First-principles data

compound & symmetry & case & theory & remark & QTAIM charge of the Ir atom with the defect in the +3 charge state [e] & QTAIM charge of the Ir atom with the defect in the +2 charge state [e] & QTAIM charge of the Ir atom with the defect in the +1 charge state [e] & QTAIM charge of the Ir atom with the defect in the 0 charge state [e] & QTAIM charge of the Ir atom with the defect in the -1 charge state [e] \\
\hline
tetragonal BaTiO3 & P4mm & Ir on Ti's site & r2SCAN & the perfect host is probably unstable at 0 K & 2.35 & 2.23 & 2.00 & 1.76 & 1.51 \\